Calculated properties

With RPBE ΔSCF on r2SCAN+rVV10 geometries, we obtain for a surface Co atom (bonded to 9 Co, and to I of the adsorbate; 0.1 Å above the adsorbate-free surface's top heavy atom; one of 4 alike) beside intact adsorbed SiH2I2 on bare (0001)-oriented cobalt surface (surface coverage 1.19 nm⁻²) (remark: its lab check passed, but had no case like this; at best metastable, as a reacted form is lower; about the mean of a spin-split line) a core-level Co 2p3/2 binding-energy shift (relative to the substrate's own line) of -0.19 eV.